{"compound": "CaPuO2Br", "space_group": "P21/m", "method": "r2SCAN", "volume [Å³ per atom]": 21.3}
{"compound": "CaPd2Au5", "space_group": "Pbam", "method": "r2SCAN", "volume [Å³ per atom]": 17.7}
{"compound": "Ce2GeAt2", "space_group": "P-3m1", "method": "r2SCAN+rVV10", "volume [Å³ per atom]": 37.8}
{"compound": "Cs2Os2OF10", "space_group": "P2/c", "method": "r2SCAN", "volume [Å³ per atom]": 17.6}
{"compound": "Na3Sr(BO3)2", "space_group": "P-3m1", "method": "r2SCAN", "volume [Å³ per atom]": 13.8}
{"compound": "Y6AsP5", "space_group": "C2/m", "method": "r2SCAN", "volume [Å³ per atom]": 23.2}
{"compound": "Cu6GeMoS8", "space_group": "F-43m", "method": "r2SCAN", "volume [Å³ per atom]": 18.1}
{"compound": "Cu5Zn2Si", "space_group": "I4/mmm", "method": "r2SCAN", "volume [Å³ per atom]": 12.0}